HSE run on α-GaN, Ca at the Ga position next to Cd at the Ga position, minimum-energy configuration at every charge state (remark: the spin is unsure; not checked against measurements) finished: transition level above the valence band top at a hydrostatic volume change of -1.5% (+1/0) = 0.111 eV, transition level above the valence band top at a hydrostatic volume change of +1.5% (+1/0) = 0.122 eV, transition level above the valence band top at -2% biaxial strain in the (001) plane (+1/0) = 0.130 eV, transition level above the valence band top at -1% strain under uniaxial stress along [100] in the most favourable orientation (+1/0) = 0.122 eV, transition level above the valence band top at +1% strain under uniaxial stress along [100] in the most favourable orientation (+1/0) = 0.104 eV
HSE run on MgO (magnesium oxide) [Fm-3m], Ga at the Mg position next to Sc at the Mg position, minimum-energy configuration at every charge state (remark: the pair may not be bound; not checked against measurements) finished: transition level above the valence band top at a hydrostatic volume change of -1.5% (+2/0) = 5.227 eV, transition level above the valence band top at a hydrostatic volume change of +1.5% (+2/0) = 5.075 eV, transition level above the valence band top at -2% biaxial strain in the (001) plane in the most favourable orientation (+2/0) = 5.246 eV, transition level above the valence band top at +2% biaxial strain in the (001) plane in the most favourable orientation (+2/0) = 4.992 eV, transition level above the valence band top at -1% strain under uniaxial stress along [110] in the most favourable orientation (+2/0) = 5.127 eV, transition level above the valence band top at +1% strain under uniaxial stress along [110] in the most favourable orientation (+2/0) = 5.053 eV
HSE run on 4H-SiC, vacant Si site next to a F interstitial defect, minimum-energy configuration at every charge state (remark: the spin is unsure; not checked against measurements) finished: transition level above the valence band top at a hydrostatic volume change of -1.5% (0/-1) = 1.836 eV, transition level above the valence band top at a hydrostatic volume change of +1.5% (0/-1) = 1.848 eV, transition level above the valence band top at -2% biaxial strain in the (001) plane (0/-1) = 1.883 eV, transition level above the valence band top at +2% biaxial strain in the (001) plane (0/-1) = 1.687 eV, transition level above the valence band top at -1% strain under uniaxial stress along [100] in the most favourable orientation (0/-1) = 1.753 eV, transition level above the valence band top at +1% strain under uniaxial stress along [100] in the most favourable orientation (0/-1) = 1.780 eV
HSE run on diamond cubic Si [Fd-3m], Pt on Si's site next to interstitial F, in its lowest form at each charge (remark: a charge isn't stable at this strain) finished: transition level above the valence band top at a hydrostatic volume change of -1.5% (0/-1) = 0.683 eV, transition level above the valence band top at -2% biaxial strain in the (001) plane in the most favourable orientation (0/-1) = 0.462 eV, transition level above the valence band top at -1% strain under uniaxial stress along [110] in the most favourable orientation (0/-1) = 0.559 eV
HSE run on rhombohedral AlLaO3, Sb at the Al position, minimum-energy configuration at every charge state (remark: rough, as the host's stress is far from linear; not checked against measurements) finished: transition level above the valence band top at a hydrostatic volume change of -1.5% (+2/0) = 4.525 eV, transition level above the valence band top at a hydrostatic volume change of +1.5% (+2/0) = 4.305 eV, transition level above the valence band top at +2% biaxial strain in the (001) plane (+2/0) = 3.927 eV
HSE run on beta-Ga2O3 [C2/m], Be at the Ga position next to Si at the Ga position, minimum-energy configuration at every charge state (remark: the supercell may bias an open shell's anisotropy; its two charges lie on unlike sites or axes; not checked against measurements) finished: transition level above the valence band top at a hydrostatic volume change of -1.5% (+1/0) = 0.809 eV, transition level above the valence band top at a hydrostatic volume change of +1.5% (+1/0) = 0.874 eV, transition level above the valence band top at -2% biaxial strain in the (001) plane (+1/0) = 0.895 eV, transition level above the valence band top at +2% biaxial strain in the (001) plane (+1/0) = 0.685 eV, transition level above the valence band top at -1% strain under uniaxial stress along [100] (+1/0) = 0.863 eV, transition level above the valence band top at +1% strain under uniaxial stress along [100] (+1/0) = 0.813 eV
HSE run on monoclinic ZrO2 [P2_1/c], Nb at the Zr position next to Y at the Zr position, minimum-energy configuration at every charge state (remark: the supercell may bias an open shell's anisotropy; its two charges lie on unlike sites or axes; not checked against measurements) finished: transition level above the valence band top at a hydrostatic volume change of -1.5% (0/-1) = 4.098 eV, transition level above the valence band top at a hydrostatic volume change of +1.5% (0/-1) = 4.033 eV, transition level above the valence band top at -2% biaxial strain in the (001) plane (0/-1) = 4.258 eV, transition level above the valence band top at +2% biaxial strain in the (001) plane (0/-1) = 3.917 eV, transition level above the valence band top at -1% strain under uniaxial stress along [100] (0/-1) = 4.106 eV, transition level above the valence band top at +1% strain under uniaxial stress along [100] (0/-1) = 4.005 eV
HSE run on hexagonal La2O3, F at the O position next to Zr at the La position, minimum-energy configuration at every charge state (remark: the supercell may bias an open shell's anisotropy; not checked against measurements) finished: transition level above the valence band top at a hydrostatic volume change of -1.5% (+2/+1) = 4.650 eV, transition level above the valence band top at a hydrostatic volume change of +1.5% (+2/+1) = 4.638 eV, transition level above the valence band top at -2% biaxial strain in the (001) plane (+2/+1) = 4.690 eV, transition level above the valence band top at -1% strain under uniaxial stress along [100] in the most favourable orientation (+2/+1) = 4.610 eV, transition level above the valence band top at +1% strain under uniaxial stress along [100] in the most favourable orientation (+2/+1) = 4.615 eV